First-principles data

1. gas-phase reaction Si(NMe2)3(OiPr) → Si(NMe2)3(OH) + propene: CCSD(T)//PBE0-D3(BJ) (remark: not checked against measurements) single-step enthalpy barrier at 298 K 264.4 kJ mol⁻¹
2. baddeleyite-type hafnia, O-site C, 4-coordinate O site, mean O–Hf bond length 2.20 Å, spin-only moments 1 μB (charge +1) and 0 μB (charge 0), charge +1 in a higher-lying local minimum: DFT (r2SCAN) (remark: one charge is never the lowest (negative U); the spin is unsure; such energies were too low in their lab check) vertical emission energy for radiative capture of an electron by the defect in charge state +1 1.36 eV, vertical optical ionization energy, electron to the conduction band, initial charge state 0 3.64 eV
3. amorphous phase of In-Ga-Zn-O with 1:1:2 cation stoichiometry, O atom (bonded to 4 Zn; 2.50 Å from the defect) at an O vacancy (charge +2; the missing O was bonded to 1 In and 3 Zn; nearest metals In at 2.1 Å, Zn at 2.3 Å, Zn at 2.5 Å, Zn at 2.8 Å and Ga at 3.4 Å): DFT (r2SCAN) (remark: such values missed their lab check; a learned potential made the glass) ¹⁷O quadrupole coupling constant (C_Q) 1.85 MHz, quadrupolar asymmetry 0.70
4. CH$_3$CH(CH$_3$)N adsorbed on the (111) facet of CoSi$_2$ with Si as the terminating layer: optB88-vdW//rev-vdW-DF2 (remark: the same calculation in rev-vdW-DF2 missed its lab check) formation energy w.r.t. CH$_4$(g) + NH$_3$(g) + H$_2$(g) 1.92 eV
5. elementary step CCCCHO* + * → CCCCO* + H* on Mo(110): rev-vdW-DF2 transition-state C–H bond length for the bond being broken 1.48 Å, abs(ν$_{imag}$) at the TS, rigid slab 825 cm-1, net QTAIM charge on the adsorbate in the transition state -2.30 e, zero-point energy correction to the forward activation energy -0.18 eV
6. R3m InGaZnO$_4$ with Hf substituted for 6.25% of the In atoms (7.7×10²⁰ cm⁻³), crystal with Ga and Zn in separate layers, periodic array of neutral dopants, at the undoped r2SCAN lattice, site symmetry 3m, no spin-orbit coupling: TASK on r2SCAN geometries (remark: the same calculation in HSE06 missed its lab check; another form is close in energy, and other methods may prefer it) m$_{opt}$,∥c (undoped host, RBA, matched electron concentration) 0.414 m₀, m$_{opt}$,⊥c (undoped host, RBA, matched electron concentration) 0.396 m₀
7. β-phase Si$_3$N$_4$ (0001) facet with areal densities [Si-H] = 6.0 nm⁻² and [NH] = 6.0 nm⁻², aniline adsorbed, supercell area 1.50 nm², p$_{gas}$ = 10 Pa: transition-state theory on rev-vdW-DF2//r2SCAN+rVV10 (remark: not checked against measurements) log10 of the equilibrium fractional coverage of the molecular (non-dissociated) precursor state at 250 °C, ignoring its reactions -7.9
8. gaseous Ru(cod)(CO)2, name: dicarbonyl(1,5-cyclooctadiene)ruthenium: ωB97M-V//ωB97X-D3(BJ) positive-ion energy change on relaxing from the neutral's geometry -1.15 eV, energy change of the anion on relaxation from the neutral geometry -0.23 eV
9. yttrium aluminum nitride (YAl$_3$N$_4$) (Cm), Al-site Ni, ordered compound, not a random alloy, Wyckoff site 2a, 4 × N at d$_{avg}$ = 1.96 Å: hybrid DFT (HSE06) (remark: less sure for a partly filled d or f shell; the carriers may be the host's own; a charge may not be stable; the host's gap may be too narrow; this method missed its lab check) transition level (4+/3+) above E$_v$ 0.35 eV, transition level (4+/3+) below E$_c$ 3.39 eV
10. Mo(110)/m-HfO$_2$(010)/Mo(110) MIM structure with 5.6 added oxygen atoms per nm², O atom (bonded to 1 Hf at 2.08 Å and 3 Mo at 2.11 to 2.34 Å; 1.4 Å outside the electrode's outer plane) in a stack: r2SCAN ΔSCF (remark: atoms' shifts narrowly missed their lab check; one small model of the interface; the shift's zero is unsure by a few tenths of an eV) oxygen 1s binding energy minus its average over the monoclinic HfO$_2$(010) region 3 to 5.5 Å away from the metal -0.21 eV
11. dissociation of adsorbed Ru(CO)$_4$ into adsorbed Ru(CO)$_3$ and adsorbed CO on the Ru/Si-terminated (110) surface of CsCl-type RuSi: rev-vdW-DF2 (remark: this method puts whole depositions too far uphill) ΔE of reaction with adsorbates at infinite separation -0.40 eV
12. HfO$_2$/SiO$_2$ bilayer on (110) silicon, Si dangling bond (backed by three Si, a centre of the Pb family) (charge -1; 0.6 Å into the Si from the Si/SiO2 interface at the channel's lower face; nearest its centre are Si at 0.0 Å, Si at 2.3 Å and Si at 2.3 Å) in a stack: PBEsol on HSE06 geometries (remark: atoms' shifts narrowly missed their lab check; one small model of the interface) initial-state Si 2p binding energy shift due to the defect, for a single atom 0.0 Å from the defect centre -0.92 eV, defect-induced chemical shift of the silicon 2p binding energy (initial state, one atom, lower-valued of 2 environments at 2.3 Å from the defect centre) -0.50 eV, defect-induced initial-state Si 2p binding-energy shift averaged over 2 atoms 2.3 Å from the defect center (higher-valued of 2 site types at that distance) -0.43 eV, initial-state O 1s binding energy shift due to the defect, for a single atom 3.1 Å from the defect centre -0.41 eV, initial-state O 1s binding energy shift due to the defect, for a single atom 3.2 Å from the defect centre -0.33 eV, initial-state O 1s binding energy shift due to the defect, for a single atom 3.3 Å from the defect centre -0.38 eV
13. In-Zn-O in the amorphous phase (In:Zn at. ratio 1:3), O atom (bonded to 1 In and 3 Zn; 2.95 Å from the defect) at an O vacancy (charge +2; the missing O was bonded to 2 In and 1 Zn; nearest metals In at 2.3 Å, Zn at 2.3 Å, In at 2.7 Å, Zn at 2.8 Å and Zn at 2.9 Å): LAK on r2SCAN geometries (remark: such values missed their lab check; a learned potential made the glass) ¹⁷O quadrupole coupling constant (C_Q) 2.66 MHz
14. (P, N)-codoped TiO$_2$ in the α-PbO$_2$ structure (2 P_Ti + 2 N_O in 8 f.u.), lowest-energy config. found, stress σ = 0, s.g. P21: r2SCAN+rVV10 (remark: not checked against measurements; the α-PbO2-type cell is probably only metastable; the α-PbO2-type cell's phonons weren't tested) mean titanium–ligand distance 1.916 Å, ECN of Ti 4.8, mean phosphorus–ligand distance 1.566 Å, ECN of P 4
15. gas-phase dissociative electron attachment e⁻ + IrCp(CO)(N2) → IrCp(N2)⁻ + CO: B2GP-PLYP-D3(BJ)//ωB97X-D3(BJ) (remark: not checked against measurements) thermodynamic threshold energy at 0 K 1.55 eV
16. alpha-quartz silicon dioxide (P3$_2$21), complex of interstitial F and Si-site B, charge -1, spin 1/2, about C1 symmetry, nucleus: Si with 1 F at 1.64 Å and 4 O at 1.64 to 1.85 Å, 1.66 Å from the atom with the most spin: PBEsol on HSE06 geometries (remark: the isotropic part lacks core polarization) ²⁹Si isotropic hyperfine coupling constant 38.1 MHz, anisotropic ²⁹Si hyperfine constant b (A∥ = a + 2b) -1.72 MHz
17. Ga-Zn-O in the amorphous phase (Ga:Zn at. ratio 1:1), O atom (neighbours Ga at 1.83 Å (which has 5 O), Ga at 1.88 Å (5 O), Zn at 1.93 Å (5 O); 3.88 Å from the defect) at interstitial H (charge -1; as H on metal; nearest metals Zn at 1.6 Å, Ga at 2.2 Å, Ga at 2.4 Å, Ga at 2.9 Å and Ga at 3.0 Å): r2SCAN ΔSCF (remark: not checked against measurements; a learned potential made the glass; usually not the lowest form at this charge; without the cell's charged background, about 0.2 eV higher per unit of positive charge) ΔBE(O 1s) relative to the O mean in the defect-free film -0.87 eV
18. tetragonal molybdenum disilicide, Mo-site Ga: RPBE (remark: not checked against measurements) Ω$_{rel}$ 6.1 Å^3, rate of change of formation energy with (001) in-plane biaxial tensile strain -207 meV/%, strain derivative of the defect formation energy under uniaxial tension along [100] -78 meV/%
19. Y,Ta co-doped antipolar orthorhombic Pbca ZrO$_2$ with 6.25% Y and 6.25% Ta on the cation sites, fully relaxed, single Zr$_{28}$Y$_2$Ta$_2$O$_{64}$ SQS: DFT (LDA) (remark: not checked against measurements) shortest pseudocubic lattice parameter 4.994 Å, intermediate pseudocubic lattice parameter 5.038 Å, longest pseudocubic lattice parameter 5.212 Å
20. Al-Li compound Al$_3$Li (Pm-3m), V_Al-V_Li divacancy: DFT (r2SCAN) (remark: this method missed its lab check on diffusion in compounds; its lowest form is 2 × Li vacancy plus Li on Al's site) migration energy ΔE$_m$ 0.55 eV, diffusion activation energy Q, E$_f$ + E$_m$, stoichiometric composition at 300 °C 2.10 eV, migration barrier E$_m$ (reference: lowest metastable intermediate on the minimum-energy path) 0.49 eV
21. bare W(110), reaction [C2H3O2]* + Ru(EtCp)2 → EtCp* + [C2H3O2]Ru(EtCp)* (Ru(EtCp)2 = bis(ethylcyclopentadienyl)ruthenium) at a full inhibitor layer of acetic acid (bound by AcOH → C2H3O2* + ½ H2; 7.4 per nm²), 1.48 nm² cell: optB88-vdW//r2SCAN+rVV10 (remark: not checked against measurements; from a constrained structure, not a true saddle) TS energy relative to separated reactants 8.73 eV, activation barrier relative to the adsorbed state 9.46 eV
22. amorphous phase of In-Ga-Zn-O with 10:1:1 cation stoichiometry, O atom (bonded to 2 In and 2 Zn; 3.49 Å from the defect) at an O vacancy holding one H (charge +1; as H on metal; the missing O was bonded to 3 In and 1 Zn; nearest metals In at 2.1 Å, In at 2.2 Å, Zn at 2.4 Å, In at 2.8 Å and In at 3.4 Å): HSE06 on r2SCAN geometries (remark: such values missed their lab check; a learned potential made the glass) ¹⁷O quadrupole coupling constant (C_Q) 1.98 MHz
23. a-InGaZnO$_4$ at a low density of 5.53 g/cm³, O atom (neighbours Ga at 1.83 Å (which has 4 O), Ga at 1.92 Å (4 O), In at 2.06 Å (5 O); 1.38 Å from the defect) at an O vacancy (charge +2; the missing O was bonded to 1 In, 2 Ga and 1 Zn; nearest metals Ga at 2.1 Å, Ga at 2.2 Å, In at 2.5 Å, Zn at 2.8 Å and Ga at 3.7 Å): HSE06 ΔSCF on r2SCAN geometries (remark: not checked against measurements; a learned potential made the glass; without the cell's charged background, about 0.2 eV higher per unit of positive charge) ΔBE(O 1s) relative to the O mean in the defect-free film 0.79 eV
24. amorphous In-Ga-Zn oxide (In:Ga:Zn = 5:1:3), O atom (bonded to 1 In, 1 Ga and 2 Zn; 3.85 Å from the defect) at interstitial H (charge -1; as a hydroxyl; nearest metals Zn at 2.4 Å, In at 2.5 Å, In at 2.6 Å, In at 2.9 Å and In at 3.1 Å): DFT (r2SCAN) (remark: such values missed their lab check; a learned potential made the glass; it may ionize in a larger cell; metals trap two of the electrons, and in HSE06 such forms are almost never as stable as charge +1; includes a lasting rearrangement of the glass) ¹⁷O quadrupole coupling constant (C_Q) -2.42 MHz, quadrupolar asymmetry 0.39